tetragonal IrFe$_2$Zr$_3$ (space group P4/mmm) by PET-OMat-S (machine-learned potential) → incompressibility 155 GPa